Formula  Space group  Case  Theory  Remark  Result
reaction Co(Cp)* + H* → Co* + CpH* on Co/Si-terminated CoSi2(110)  -  -  RPBE//rev-vdW-DF2  the saddle is only one stage's, and another may be higher; DFT didn't follow the whole path  barrier height from the separately adsorbed reactants 0.79 eV
H at the coincidence boundary between Ru (0001) and trigonal α-quartz SiO2 (0001) terminated by O  -  1 solute per 0.82 nm², 13:4 surface unit cell match, twist angle 13.9°, SiO2 strain -0.9% and -0.9%  PBEsol  not checked against measurements; an idealized interface, with no sites tried inside the SiO2; includes a shift of the silica, which depends on the coverage  solute binding energy at the most stable site relative to an interstitial site in bulk Ru, negative if bound -1.22 eV
α-cristobalite SiO2(101) with 4.9 single silanols per nm²  -  reaction Si-O-H* + Ti(OMe)4 → Si-O-Ti(OMe)3* + MeOH (next cycle's ligand exchange; following O-H* + SiCl4 → O-SiCl3* + HCl and then O-SiCl3* + H2O → O-SiCl2(OH)* + HCl and then O-SiCl2(OH)* + H2O → O-SiCl(OH)2* + HCl and then O-SiCl(OH)2* + H2O → O-Si(OH)3* + HCl; the grafted Si is bonded to one O of the surface), 1.63 nm² cell  HSE06-D3(BJ)//r2SCAN+rVV10  -  lowest unoccupied orbital energy of the slab on the vacuum scale after the step, once any gaseous product has left -2.06 eV
MoN  Pnma  Au migration by the vacancy mechanism, on Mo's site, paired with a vacancy of Mo, axes b < c < a, rich limits set by the pure elements or spontaneous vacancies, ignoring other compounds  optB86b-vdW on r2SCAN geometries  the same calculation in r2SCAN missed its lab check; the perfect host can distort, which makes this less sure; a structure wasn't relaxed in its final electronic state; diffusion in real samples may be far faster  diffusion activation energy at the equilibrium vacancy concentration under Mo-rich conditions 3.38 eV; diffusion activation energy at the equilibrium vacancy concentration under N-rich conditions 2.31 eV